Calculated properties

We ran r²SCAN on a Ga atom (bonded to 4 O at 1.82 to 1.90 Å) in amorphous In-Ga-Zn-O (In:Ga:Zn = 5:1:3) (defect-free, quenched sample 2) (remark: such values missed their lab check; a learned potential made the glass) and found that its quadrupole coupling C_Q of ⁷¹Ga is 16.8 MHz and its field-gradient asymmetry η is 0.11.
When a Ga atom (bonded to 4 O at 1.80 to 1.89 Å) (the lower in coupling of 2 such) in amorphous Ga-Zn mixed oxide with a molar Ga-to-Zn ratio of 5:1 (defect-free, quenched sample 2) is calculated with LAK on r2SCAN geometries (remark: such values missed their lab check; a learned potential made the glass), the quadrupole coupling C_Q of ⁷¹Ga is -17.0 MHz.
We ran r2SCAN+rVV10 on one Mg atom on free-standing monolayer 1T-PtSe2 with two Se vacancies, one in each face and as close as they can be (where it lands) and found that its Bader charge of Mg is 1.62 e, its Hirshfeld moment of Mg is 0.00 μB, its net spin moment is 0 μB, its shortest Mg-Pt distance is 2.49 Å and its shortest Mg-Se distance is 2.54 Å.
When gaseous InH2(OH2) (name: aquadihydridoindium) is calculated with PBE0-D3(BJ)//ωB97X-D3(BJ) (remark: not checked against measurements), the vertical ionization energy is 6.97 eV, the adiabatic ionization energy is 5.80 eV, the vertical electron affinity is 0.44 eV, the adiabatic electron affinity (the anion is in loosely held pieces) is 1.53 eV and the anion vertical detachment energy (the anion is in loosely held pieces) is 2.18 eV.
We ran RPBE//rev-vdW-DF2 on Ta(NH₃)Cl* isomerization to Ta(HCl)(NH₂)* on ε-TaN(101̄1) (N termination) (remark: this method puts whole depositions too far uphill) and found that its reaction energy (each species adsorbed separately) is 1.70 eV.
When Ti at a Σ = 13 (431)[1̄11] symmetric tilt GB in body-centred cubic Mo (substituting on the most open Mo site, one solute atom per 1.01 nm²) is calculated with r²SCAN (remark: this method missed its lab check), the segregation energy from a substitutional site in bulk Mo (negative if bound) is -0.04 eV.
When the γ-line for a rigid shift of 1/3[112̄0] on the (0001) plane of titanium diboride (space group P6/mmm) (between atomic planes 1.61 Å apart) is calculated with LDA on r2SCAN geometries (remark: not checked against measurements), the unstable stacking fault energy (also relaxed sideways) is 3586 mJ/m².
We ran r2SCAN + Boltzmann transport with a constant mean free path on OsTaTe₄ (space group Pmn2₁) (r2SCAN structure, axes a < b < c) (remark: this method missed its lab check; without dispersion, so weakly bound layers or chains may lie too far apart; so anisotropic that a polycrystal's value can lie far from the mean) and found that its apparent carrier density from the size of the mean Hall coefficient at 295 K is 0.303 ×10²² cm⁻³ and its Hall mobility at 295 K per nm of mean free path is 3.13 cm²/(V s).
We ran rev-vdW-DF2//r2SCAN+rVV10 on tetrakis(ethylmethylamido)hafnium adsorbed on a full inhibitor layer of butylphosphonic acid (bound by BuPO3H2 + OH* → PC4H10O3* + H2O; 3.3 per nm²), less one molecule per cell, on a-HfO₂ with a surface OH coverage of 6.7 per nm² (1.19 nm² cell) (remark: not checked against measurements; one patch of a glass that a learned potential made) and found that its molecular adsorption energy (negative if bound) is -1.16 eV.
When CdTi₂ (space group I4/mmm) (r2SCAN structure) is calculated with HSE06 + Boltzmann transport with a constant mean free path (remark: the same calculation in r2SCAN missed its lab check; a component's sign depends on the scattering that is assumed), the ordinary weak-field Hall coefficient at 295 K (negative if electron-like) (field along a) is 11.2 ×10⁻¹⁰ m³/C, the ordinary weak-field Hall coefficient at 295 K (negative if electron-like) (field along c) is -8.80 ×10⁻¹⁰ m³/C and the ordinary weak-field Hall coefficient at 295 K (negative if electron-like) (averaged over directions) is 4.53 ×10⁻¹⁰ m³/C.
We ran optB88-vdW//r2SCAN+rVV10 on the reaction HfCl4 → HfCl3* + Cl* (opening one of the surface's Si-N bonds) on amorphous Si₃N₄ slab terminated by F (4.3 per nm²) and NH (4.3 per nm²) (1.16 nm² cell) (remark: r2SCAN+rVV10 missed its lab check on barriers; its edge-sharing tetrahedra may be unusually reactive; one patch of a glass that a learned potential made; the saddle covers only part of the step; the slab has a lower form) and found that its activation barrier (from the adsorbed state) is 1.18 eV and its transition-state energy (relative to the separated reactants) is 0.19 eV.
We ran BEEF-vdW on rescaled rev-vdW-DF2 geometries on inward transport of atomic oxygen at the Al₃Ta (110) facet terminated by aluminum (1.4 O atoms/nm², from its most stable site on the surface to that up to 2.15 Å deep) (remark: not checked against measurements) and found that its overall barrier (without zero-point energy) is 2.75 eV.
When an O atom (neighbours Ga at 1.82 Å (which has 4 O), Zn at 1.88 Å (4 O), Zn at 2.01 Å (4 O), Ga at 2.22 Å (5 O); 3.53 Å from the defect) at an O vacancy (charge +2; the missing O was bonded to 2 In and 2 Zn; nearest metals Zn at 1.8 Å, Zn at 2.1 Å, In at 2.3 Å, In at 2.7 Å and Ga at 3.3 Å) in amorphous In-Ga-Zn oxide (In:Ga:Zn = 2:1:1) is calculated with r²SCAN (remark: not checked against measurements; a learned potential made the glass; includes a lasting rearrangement of the glass; without the cell's charged background, about 0.2 eV higher per unit of positive charge; with the core hole its sign may differ), the initial-state O 1s binding-energy shift (relative to its element's mean in the defect-free film) is 0.07 eV and the initial-state O 1s binding-energy shift (relative to the same atom without the defect) is -0.39 eV.
When a surface Si atom (bonded to 4 O; 2.3 Å below the adsorbate-free surface's top heavy atom) beside intact adsorbed TaCl5 on dehydrated amorphous SiO₂ with strained, exposed Si sites and 1.4 free OH/nm² (coverage 0.69 per nm²) is calculated with r2SCAN+rVV10 (remark: one small patch, and a learned potential made the glass; the surface is metastable, as it has a lower form; at best metastable, as a reacted form is lower; a bond of the surface opens), the shortest bond length Si-O is 1.58 Å and the longest bond length Si-O is 1.87 Å.
When the splitting of surface-bound Al(CH₃CH(CH₂)CH₃)2(Me-amd) into the adsorbates Al(CH₃CH(CH₂)CH₃)2 and Me-amd on CoAl(110) terminated by a mixed Al–Co layer (Me-amd: N,N'-dimethylacetamidinate) is calculated with RPBE//rev-vdW-DF2, the energy of the transition state relative to the gas-phase reactant is 0.71 eV.
We ran scalar-relativistic ωB97M-V on an isolated pair of neutral O and La atoms (lowest electronic state found, relative to the separate atoms) (remark: not checked against measurements) and found that its interaction energy (1.2 Å apart) is 13.22 eV, its interaction energy (1.3 Å apart) is 3.482 eV, its interaction energy (1.4 Å apart) is -2.186 eV and its interaction energy (1.5 Å apart) is -5.443 eV.
We ran r²SCAN on a Ga atom (bonded to 4 O; 2.35 Å from the defect) at interstitial H (charge +1; as a hydroxyl; nearest metals Ga at 2.4 Å, In at 2.6 Å, In at 2.9 Å, In at 3.1 Å and In at 3.3 Å) in amorphous In-Ga-Zn oxide (In:Ga:Zn = 10:1:1) (remark: not checked against measurements; a learned potential made the glass; includes a lasting rearrangement of the glass; without the cell's charged background, about 0.2 eV higher per unit of positive charge; with the core hole its sign may differ) and found that its initial-state Ga 1s binding-energy shift (relative to its element's mean in the defect-free film) is -0.14 eV and its initial-state Ga 1s binding-energy shift (relative to the same atom without the defect) is -0.03 eV.
We ran r2SCAN-D4//ωB97X-D3(BJ) on the MnI⁺ + CO + 2e⁻ channel in electron ionization of gas-phase MnI(CO) (remark: not checked against measurements) and found that its thermochemical threshold energy at 0 K is 8.58 eV.
When gaseous SiH3(CH2tBu) (name: (neopentyl)silane) is calculated with PBE0-D3(BJ)//ωB97X-D3(BJ) (remark: not checked against measurements), the vertical ionization energy is 10.16 eV and the adiabatic ionization energy is 9.25 eV.
We ran r2SCAN ΔSCF on a Ga atom (with a share of the trapped electrons; neighbours O at 1.85, 1.96 and 1.98 Å; nearest metal Zn at 2.46 Å; 2.91 Å from the defect) at an O vacancy holding one H (charge -1; as H on metal; the missing O was bonded to 2 In and 1 Ga; nearest metals In at 1.9 Å, In at 2.1 Å, Ga at 2.9 Å, In at 3.1 Å and Ga at 3.2 Å) in amorphous In-Ga-Zn-O (In:Ga:Zn = 4:2:3) (remark: not checked against measurements; a learned potential made the glass; it may ionize in a larger cell; metals trap two of the electrons, and in HSE06 such forms are almost never as stable as charge +1; includes a lasting rearrangement of the glass; without the cell's charged background, about 0.2 eV higher per unit of positive charge) and found that its core-level Ga 2p binding-energy shift (relative to its element's mean in the defect-free film) is -0.55 eV.
We ran r²SCAN on a Zn atom (bonded to 4 O; 3.36 Å from the defect) at an O vacancy holding one H (charge +1; as H on metal; the missing O was bonded to 1 In and 3 Zn; nearest metals Zn at 1.9 Å, In at 1.9 Å, Zn at 2.0 Å, Zn at 3.1 Å and Zn at 3.2 Å) in amorphous InGaZnO4 of low density (4.75 g/cm³) (remark: not checked against measurements; a learned potential made the glass; without the cell's charged background, about 0.2 eV higher per unit of positive charge; with the core hole its sign may differ) and found that its initial-state Zn 1s binding-energy shift (relative to its element's mean in the defect-free film) is -0.30 eV and its initial-state Zn 1s binding-energy shift (relative to the same atom without the defect) is -0.10 eV.
When perovskite BaTiO3 with 6 Sn for Ti in 8 formula units (one quasi-random cell, stress-free) is calculated with r2SCAN+rVV10 (remark: not checked against measurements), the energy relative to 0.25 perovskite BaTiO3 + 0.75 perovskite BaSnO3 is -3.2 meV per formula unit.
We ran PBEsol at r2SCAN's lattice on substitutional C paired with substitutional Al in elemental silicon (charge -1, C3v symmetry, local vibrational mode: the 2nd highest of 2) and found that its harmonic wavenumber (64-site cell, one k-point) is 578 cm-1.
We ran PBE0-D3(BJ) on the gas-phase reaction Al(NiPr2)3 → AlH(NiPr2)2 + iPrN=CMe2 and found that its magnitude of the transition state's imaginary frequency is 518 cm-1, its C-H distance in the transition state (breaking bond) is 1.780 Å, its Al-N distance in the transition state (breaking bond) is 1.986 Å and its Al-H distance in the transition state (forming bond) is 1.691 Å.
We ran transition-state theory on optB88-vdW//r2SCAN+rVV10 (no better than guessing on published processes) on the initial uptake of tricarbonyl(trimethylenemethane)ruthenium after the inhibitor trimethylamine (100 Pa; a full layer wherever it stays) on bare Ru(0001) vs. methylated a-SiO₂ as a SiOCH model (2.8 nm⁻² Si-CH₃, 1.4 nm⁻² OH) (precursor at 10 Pa) (remark: r2SCAN+rVV10 missed its lab check on sticking probabilities; first steps on ideal surfaces, not a film's selectivity; one patch of a glass that a learned potential made; the slab may have a lower form; this approach missed its lab check on selectivity; uptake on Ru(0001) is rough; uptake on SiOCH may be too low) and found that its log10 of the uptake rate on Ru(0001) over that on SiOCH (150 °C) is -5.1.
We ran r²SCAN on C interstitial at the (112)[11̄0] symmetric tilt GB in C11b WSi₂ (most stable interstitial site, one solute atom per 0.82 nm²) (remark: not checked against measurements) and found that its segregation energy from an interstitial site in bulk WSi2 (negative if bound) is -2.29 eV.
When substitutional Hf on the Ga site in gallium monoarsenide (charge +1, no free-carrier scattering, 1e20 defects/cm³) is calculated with PBEsol (partly with r2SCAN force constants) + T-matrix and Boltzmann transport (remark: the same calculation in r2SCAN missed its lab check on dopants that give free carriers; from a small supercell, whose images affect the defect strongly), the lattice thermal conductivity at 300 K (with only the defect's mass change) is 23.4 W/(m K).
We ran PBE0-D3(BJ)//ωB97X-D3(BJ) on the gas-phase dissociation GaBr3(CO) → GaBr3 + CO (remark: not checked against measurements) and found that its bond dissociation energy at 0 K is 0.30 eV.
We ran a collision-limit estimate on ωB97M-V//PBE0-D3(BJ) on the gas-phase reaction HfCl4(NCMe) → HfCl4 + MeCN (NCMe: acetonitrile) (remark: not checked against measurements) and found that its log10 of an upper bound on the high-pressure rate constant in s⁻¹ (200 °C) is 9.6, its log10 of an upper bound on the high-pressure rate constant in s⁻¹ (300 °C) is 10.9 and its log10 of an upper bound on the high-pressure rate constant in s⁻¹ (400 °C) is 11.8.
We ran HSE06 ΔSCF on r2SCAN geometries on a Ga atom (with a share of the trapped electrons; neighbours O at 1.89, 1.90 and 1.93 Å; nearest metal In at 2.60 Å; 2.55 Å from the defect) at interstitial H (charge -1; as a hydroxyl; nearest metals Ga at 2.5 Å, In at 2.5 Å, Ga at 2.6 Å, Ga at 3.0 Å and Ga at 3.0 Å) in amorphous In-Ga-Zn-O (In:Ga:Zn = 2:3:1) (remark: not checked against measurements; a learned potential made the glass; it may ionize in a larger cell; metals trap two of the electrons, and in HSE06 such forms are almost never as stable as charge +1; without the cell's charged background, about 0.2 eV higher per unit of positive charge) and found that its core-level Ga 2p binding-energy shift (relative to its element's mean in the defect-free film) is -0.82 eV.
When ScSi (space group Cmcm) (0.2 at.% excess Sc) is calculated with PBEsol + dilute-defect thermodynamics (remark: the same calculation in r2SCAN missed its lab check on diffusion in compounds; a lower path may exist), the effective activation energy at 300 °C of diffusion by the Si vacancy, formation plus migration (along b) is 4.62 eV, the effective activation energy at 300 °C of diffusion by the Si antisite-vacancy pair, formation plus migration (along b) is 11.85 eV, the effective activation energy at 300 °C of diffusion by the divacancy, formation plus migration (along b) is 5.77 eV and the effective activation energy at 300 °C of diffusion by the Si interstitial, formation plus migration (along b) is 6.70 eV.
When the gas-phase dissociative ionization e⁻ + Ga(NEtMe)2 → Ga(NEtMe) + NEtMe⁺ (rearranged) + 2 e⁻ is calculated with r2SCAN-D4//ωB97X-D3(BJ) (remark: not checked against measurements), the thermochemical threshold energy at 0 K is 6.38 eV.